* gaseous MoF2⁺, quartet, cation of: molybdenum difluoride: ωB97M-V//ωB97X-D3(BJ) electronic energy of the doublet relative to the quartet 0.23 eV
* N dangling bond with three Ga back bonds close to the interface of Al2O3 on (0001) GaN, 1.1 Å into the GaN from interface 2, the N face, (000-1), of GaN against Al2O3, total charge 0, reaction: N-H + H′2 → N-H′ + HH′: r²SCAN+rVV10 + transition-state theory with a kT/h prefactor (remark: one path at one site in one model; not checked against measurements) log₁₀ of the forward reaction rate (s⁻¹) including zero-point energy at 125 °C -8.8, log₁₀ of the forward reaction rate (s⁻¹) including zero-point energy at 400 °C 0.3, log10 kr (s⁻¹, ZPE-corrected, T = 125 °C) -8.8, log10 kr (s⁻¹, ZPE-corrected, T = 400 °C) 0.3
* Mo/N-terminated β-Mo2N(001) with adsorbed CH3C(CH2)CH3: r²SCAN+rVV10//rev-vdW-DF2 (remark: the same calculation in rev-vdW-DF2 missed its lab check on binding energies) free energy of adsorption with harmonic vibrational contributions at 200 °C and 10 Pa -0.40 eV, free energy of adsorption with harmonic vibrational contributions at 300 °C and 10 Pa -0.13 eV, free energy of adsorption with harmonic vibrational contributions at 400 °C and 10 Pa 0.14 eV
* vacant O site with 2 of the surrounding O atoms replaced by 2 N near the SiO2/InGaZnO4 interface (both amorphous, model 2), in the amorphous InGaZnO4, 1.3 Å away from interface 2: TASK (remark: one site in one model; the glass itself may hold the carrier; the same calculation in HSE06 missed its lab check) ε(+2/0) − E_VBM, a-InGaZnO4 0.49 eV
* gas-phase reaction Zr(MeCp)(OtBu)3 → Zr(MeCp)(OtBu)2 + OtBu: a collision-limit estimate on ωB97M-V//PBE0-D3(BJ) (remark: not checked against measurements) log10(k∞,max/s⁻¹) at 200 °C -30.2, log10(k∞,max/s⁻¹) at 300 °C -21.3, log10(k∞,max/s⁻¹) at 400 °C -15.1
* bare CoSi2(111) slab whose topmost trilayer is Si–Co–Si, surface Si atom (bonded to H, 3 Co and 3 Si; 0.1 Å below the adsorbate-free surface's top heavy atom) beside reacted SiH3(NiPr2) (split into C6H16NSi (on Co and Si) and H (on Co and Si)), coverage 0.91 × 10¹⁴ cm⁻²: PBEsol ΔSCF on r²SCAN+rVV10 geometries (remark: its lab check passed, but had no case like this; other products may be lower) Si 2p3/2 core-level binding energy relative to EF (calibrated against one experimental peak) 99.29 eV, binding energy offset of the silicon 2p3/2 photoemission peak from the substrate's own peak -0.29 eV
* InF3(01-12) surface, reaction In(acac)2* + F* + Hacac(g) → In(acac)3* + HF(g) at a top In atom (originally bonded to 6 F), 1.17 nm^2 surface supercell: RPBE//r²SCAN+rVV10 (remark: not checked against measurements; a state may be metastable; crowded by its periodic images) ΔE_uptake of the ligand 2.19 eV
* product complex of the gas-phase reaction Al(CH3CH(CH3)O)(CH3)2 + Si(OH)2(OSiH3)2 → Al(OSi(OH)(OSiH3)2)(CH3)2 + CH3CH(CH3)OH, singlet; second reactant: a molecular model of a geminal silanol; surface modeled: silica: ωB97X-D3(BJ) relative entropy at 298 K and 1 bar (vs. separated reactants) -232.9 J/(mol K), Hirshfeld group charge Q of the atoms originating from the first reactant 0.13 e
* amorphous InGaZnO_x (In/Ga/Zn molar ratio 2/1/1), Zn atom (bonded to 5 O; 3.49 Å from the defect) at an O vacancy (charge 0; the missing O was bonded to 3 In and 1 Zn; nearest metals Zn at 1.7 Å, In at 1.8 Å, In at 2.2 Å, In at 2.6 Å and Zn at 3.5 Å): r²SCAN (remark: not checked against measurements; a learned potential made the glass; with the core hole its sign may differ) initial-state Zn 1s core-level binding energy shift relative to the Zn average in the defect-free film -0.21 eV, initial-state zinc 1s core-electron binding energy minus that of the same atom without the defect 0.00 eV
* reactant complex of the gas-phase oxidative addition Rh(Me-amd)(CO) + HCl → RhH(Me-amd)Cl(CO), singlet; Me-amd: N,N'-dimethylacetamidinate: PBE0-D3(BJ)//ωB97X-D3(BJ) (remark: not checked against measurements) enthalpy at 298 K with respect to the infinitely separated reactants -67.7 kJ mol⁻¹
* gaseous Mg(allyl)⁺, singlet, cation of: (allyl)magnesium: ωB97M-V//ωB97X-D3(BJ) S–T gap E_triplet − E_singlet (without ZPVE) 0.56 eV
* the reaction CH2CH* → CH2* + CH* on Ni/Si-terminated NiSi(111): rev-vdW-DF2 (remark: this method missed its lab check; the barrier may be too low, as DFT didn't follow the whole path) reaction barrier measured from the adsorbed reactant 1.89 eV
* Cu substituting for Al at the metastable form of the coincidence interface of RuAl(110) with O-terminated α-quartz SiO2(0001), area per solute 1.26 nm², supercell with 10:6 surface cells, rotation angle 0°, in-plane strains in SiO2 of 1.1% and -1%: GGA-PBEsol (remark: the same calculation in r2SCAN missed its lab check; an idealized interface, with no sites tried inside the SiO2; the partner has distorted; the clean interface may be only metastable; the interface was relaxed in a higher electronic state; the conductor would break within itself first; the fracture surfaces are metastable; the bare oxygen-rich face may have a lower form) Rice-Wang change in cleavage work per impurity atom (negative when embrittling), impurity left on the RuAl side of the cleaved interface -0.62 eV
* cubic InSb (indium monoantimonide) (F-43m), Na interstitial at the (111) intrinsic stacking fault, q = +1, with respect to the lowest-energy bulk site on the polar fault's low-energy side: HSE06 on r²SCAN geometries (VASP) (remark: not checked against measurements; uncertain by about 0.005 eV from the potential step across the fault) relative defect energy ΔE at a site with 3 antimony and 3 indium neighbours, 1.8 Å from the fault mid-plane on the cation-face side -0.215 eV
* L12 TaRh3 (Pm-3m), r2SCAN structure: r²SCAN + spin-orbit coupling + Boltzmann transport with a constant mean free path (remark: not checked against measurements) Δρ⊥/ρ0 (orbital, averaged over three axes, Bλ = 100 T·nm) 0.30 %, Δρ⊥/ρ0 (orbital, averaged over three axes, Bλ = 1000 T·nm) 20 %, orbital LMR at B × MFP = 100 T nm (mean of three axes) 0.039 %, orbital LMR at B × MFP = 1000 T nm (mean of three axes) 1.1 %
* lone gold atom on a free-standing one-layer 1T-ZrS2 membrane with one missing S atom in the top face: HSE06+rVV10 on r²SCAN+rVV10 geometries (remark: the same calculation in r2SCAN+rVV10 missed its lab check) maximum binding energy over all sites, relative to the free atom (positive = bound) 4.11 eV, ETS − E_free atom for penetration through the sheet -1.40 eV, energy at the most stable site relative to an adatom on the pristine sheet -2.74 eV, transition-state energy for passing through the sheet, relative to an adatom on the pristine sheet -0.03 eV
* tetragonal Nb4N5 (I4/m), relaxed using the r2SCAN functional: GGA-PBEsol average carrier speed at the Fermi level 7.63 ×10⁵ m/s
* sapphire (aluminium oxide), pair made of a H interstitial defect and a F dopant on an O site, charge +1, spin 1/2, about C1 symmetry, nucleus: F with 4 Al at 1.93 to 2.20 Å and 1 H at 2.01 Å, part of the defect, 2.01 Å from the atom with the most spin: PBEsol on HSE06 geometries (remark: this charge is never the stable one; in a test radical the isotropic part was over 25% off the all-electron value) ¹⁹F isotropic hfc constant 327 MHz, anisotropic hf coupling A_aniso of ¹⁹F (A∥ = A_iso + 2A_aniso) 60.3 MHz
* I-transfer step from adsorbed SiH2I to the Mo(110) surface, SiH2I* → SiH2* + I*: harmonic transition-state theory on optB88-vdW//rev-vdW-DF2 (remark: the same calculation in rev-vdW-DF2 missed its lab check on barriers; the saddle is mainly another motion than the bond's breaking) 200 °C forward rate constant, log10(k/s⁻¹) 8.8, 300 °C forward rate constant, log10(k/s⁻¹) 9.4, 400 °C forward rate constant, log10(k/s⁻¹) 9.8, common logarithm of the rate constant of the back reaction in s⁻¹ per site, at 300 °C and unit coverages -4.0
* the reaction RuO(CH2CHCHCH2)* → RuO* + CH2CHCHCH2* on Ru(10-11): harmonic transition-state theory on RPBE//rev-vdW-DF2 200 °C forward rate constant, log10(k/s⁻¹) 1.3, 300 °C forward rate constant, log10(k/s⁻¹) 3.3, 400 °C forward rate constant, log10(k/s⁻¹) 4.7, common logarithm of the rate constant of the back reaction in s⁻¹ per site, at 300 °C and unit coverages 4.0
* one Ir atom on free-standing pristine monolayer 1T-HfSe2, where it lands: r²SCAN+rVV10 net Bader charge of Ir -0.48 e, Hirshfeld magnetic moment of Ir 0.41 Bohr magnetons, M_tot 1 Bohr magnetons, nearest-neighbor Ir–Se distance 2.37 angstrom, nearest-neighbor Ir–Hf distance 2.71 angstrom
* CH3O* → HCHO* + H* on the Si-terminated Mo3Si(110) surface: harmonic transition-state theory on rev-vdW-DF2 (remark: this method missed its lab check on barriers) 200 °C forward rate constant, log10(k/s⁻¹) 1.5, 300 °C forward rate constant, log10(k/s⁻¹) 3.3, 400 °C forward rate constant, log10(k/s⁻¹) 4.6, common logarithm of the rate constant of the back reaction in s⁻¹ per site, at 300 °C and unit coverages 10.2
* hydroxylated monoclinic ZrO2(-111), with 4.5 bridging OH per nm², reaction OH* + BuSH → SBu* + H2O (BuSH = butanethiol), 1.33 nm² cell, gas at 10 Pa: transition-state theory on optB88-vdW//r²SCAN+rVV10 (remark: r2SCAN+rVV10 missed its lab check on sticking probabilities; no saddle was found) log10 of the probability of reaction per gas-surface collision at 250 °C -0.5
* Al3Sc (Pm-3m), free-standing 0.61 nm thick (100) film, 3 atomic layers, both faces Al-terminated, with 6 N atoms/nm² adsorbed in an ordered layer on the top face: r²SCAN relaxed interlayer spacing d_1,2 (layers numbered from the top) 2.119 angstrom, relaxed interlayer spacing d_2,3 (layers numbered from the top) 2.155 angstrom
* ZB gallium monoarsenide, C dopant on an As site, defect charge -1, concentration 1e20 cm⁻³, carrier-phonon scattering not included: r²SCAN + T-matrix and Boltzmann transport (remark: this method missed its lab check on dopants that give free carriers; the defect's scattering is probably a little low) mean defect-induced phonon scattering rate at 0.5 THz 0.012 ns⁻¹, mean defect-induced phonon scattering rate at 1 THz 0.24 ns⁻¹, mean defect-induced phonon scattering rate at 1.5 THz 1.9 ns⁻¹, mean defect-induced phonon scattering rate at 2 THz 14 ns⁻¹, mean defect-induced phonon scattering rate at 3 THz 77 ns⁻¹, mean defect-induced phonon scattering rate at 4 THz 72 ns⁻¹
* P21/c monoclinic phase of ZrO2 with La dopants on 6.25% of cation sites and Nb co-dopants on 6.25%, in-plane lattice fixed to the polar phase's (001) plane at 0% biaxial strain, most stable orientation of this phase, one Zr28La2Nb2O64 special quasirandom structure: r²SCAN+rVV10 La effective coordination number 6.7, average bond length lav of La 2.355 angstrom, Zr effective coordination number 6.7, average bond length lav of Zr 2.143 angstrom, Nb effective coordination number 6.3, average bond length lav of Nb 2.043 angstrom
* wurtzite aluminium nitride, Ge dopant on an Al site, charge 0, spin 1/2, about Cs symmetry, nucleus: Al with 4 N at 1.89 to 1.90 Å, 5.2 Å from the atom with the most spin: DD-PBE0 on HSE06 geometries (remark: this charge is never the stable one) ²⁷Al quadrupolar coupling constant 1.73 MHz, atomic spin population (Voronoi partitioning) 0.003 electrons
* diamond cubic elemental silicon (Fd-3m), pair made of the Si self-interstitial and In at a substitutional site, charge 0, spin 1/2, about Cs symmetry, nucleus: In with 5 Si at 2.44 to 2.79 Å, part of the defect, 2.52 Å from the atom with the most spin: DD-PBE0 on HSE06 geometries (remark: probably depends on the cell's size; the isotropic part lacks core polarization) isotropic part of the ¹¹⁵In hyperfine interaction 30.1 MHz, anisotropic ¹¹⁵In hyperfine interaction constant b (A∥ = a + 2b) 15.1 MHz
* gaseous CCl2Br⁺, singlet, cation of: bromodichloromethyl radical: ωB97X-D3(BJ) zero-point energy EZP 0.224 eV
* a-Ga-Zn-O (cation ratio Ga:Zn = 1:2), Zn atom (bonded to 4 O at 1.87 to 2.09 Å), melt-quench model no. 1, without defects: HSE06 on r²SCAN geometries (remark: such values missed their lab check; a learned potential made the glass) ⁶⁷Zn quadrupole coupling constant (C_Q) -26.1 MHz
* rutile phase of TiO2, (110) epilayer, biaxial strain -2%, SG Imma: GGA-PBEsol (remark: not checked against measurements) wavenumber of the lowest-lying optic mode at the Brillouin-zone centre (24-atom cell, no LO–TO splitting) 46 1/cm, highest optical phonon frequency at q = 0 (24-atom cell, no non-analytical correction) 835 1/cm
* AlHBr_ad → AlH_ad + Br_ad on Al-terminated γ-TiAl (110): harmonic transition-state theory on optB88-vdW//rev-vdW-DF2 (remark: the same calculation in rev-vdW-DF2 missed its lab check on barriers) 200 °C forward rate constant, log10(k/s⁻¹) 10.9, 300 °C forward rate constant, log10(k/s⁻¹) 11.2, 400 °C forward rate constant, log10(k/s⁻¹) 11.5, common logarithm of the rate constant of the back reaction in s⁻¹ per site, at 300 °C and unit coverages 11.7